Computed values

compound	system	theory	remark	result
amorphous HfO2 bearing 6.7 OH groups per square nanometer	surface O atom (bonded to 3 Hf, and to Zr of the adsorbate; 2.6 Å below the adsorbate-free surface's top heavy atom) beside the adsorbed product of the step O-H* + Zr(NMe2)4 → O-Zr(NMe2)3* + HNMe2, surface concentration Γ = 0.84 nm⁻²	PBEsol ΔSCF on r2SCAN+rVV10 geometries	its lab check passed, but had no case like this; one small patch, and a learned potential made the glass; the product may have lower forms	O 1s BE (vs. E_vac of the adsorbate-free surface, one-point calibration to experiment) 534.90 eV; O 1s relative binding energy (substrate line set to zero) 0.39 eV
amorphous SiO2 bearing 4.1 OH groups per square nanometer	surface O atom (bonded to H and Si, and to Hf of the adsorbate; 0.6 Å below the adsorbate-free surface's top heavy atom) beside intact adsorbed Hf(OEt)4, surface concentration Γ = 0.34 nm⁻²	r2SCAN ΔSCF on r2SCAN+rVV10 geometries	its lab check passed, but had no case like this; one small patch, and a learned potential made the glass; the surface is metastable, as it has a lower form; at best metastable, as a reacted form is lower	O 1s BE (vs. E_vac of the adsorbate-free surface, one-point calibration to experiment) 539.40 eV; O 1s relative binding energy (substrate line set to zero) 1.19 eV; initial-state O 1s chemical shift referenced to the substrate signal 0.92 eV; core-hole screening contribution to the O 1s BE shift relative to the substrate signal 0.27 eV
α-Al2O3(0001) after hydroxylation, with 5.1 OH/nm² in terminal and 5.1 OH/nm² in bridging positions	surface O atom (bonded to 2 H and Al; donating an H bond to O; 0.3 Å below the adsorbate-free surface's top heavy atom) beside intact adsorbed pyridine, surface concentration Γ = 0.73 nm⁻²	HSE06 ΔSCF on r2SCAN+rVV10 geometries	a bond of the surface opens	O 1s BE (vs. E_vac of the adsorbate-free surface, one-point calibration to experiment) 539.36 eV; O 1s relative binding energy (substrate line set to zero) 2.87 eV
hydroxylated monoclinic ZrO2(001), with 7.5 bridging OH per nm²	surface O atom (bonded to H and 2 Zr, and to Al of the adsorbate; 0.1 Å above the adsorbate-free surface's top heavy atom) beside the adsorbed product of the step O-H* + AlMe2Cl → O-AlMeCl* + CH4, coverage 0.93 per nm²	PBEsol ΔSCF on r2SCAN+rVV10 geometries	its lab check passed, but had no case like this; the product may have lower forms	O 1s BE (vs. E_vac of the adsorbate-free surface, one-point calibration to experiment) 537.14 eV; O 1s relative binding energy (substrate line set to zero) 2.01 eV